Calculated properties

At the hybrid DFT (HSE06) level, orthorhombic InAs₇Se₁₂ (space group Pmc2₁, orthorhombic) (carriers: electrons) shows an electron mass in HSE06, in the lightest direction of 0.15 mₑ, an electron mass in HSE06, in the heaviest direction of 3.76 mₑ, an assured density-of-states mass of the electrons in HSE06 of 1.13 mₑ, a complexity factor of the electrons in HSE06 of 5.4, an assured complexity factor of the electrons in HSE06 of 5.4 and a least vertical distance from the electrons' band to the next, near its edge, in HSE06 of 0.00 eV.

According to hybrid DFT (HSE06), orthorhombic silver lead fluoride AgPbF₃ (space group Pnma, orthorhombic) (carriers: both) has an electron mass in HSE06, in the lightest direction of 0.61 mₑ, an electron mass in HSE06, in the heaviest direction of 0.87 mₑ, a density-of-states mass of the electrons in HSE06 of 0.71 mₑ, an assured density-of-states mass of the electrons in HSE06 of 0.71 mₑ, a complexity factor of the electrons in HSE06 of 1 and an assured complexity factor of the electrons in HSE06 of 1.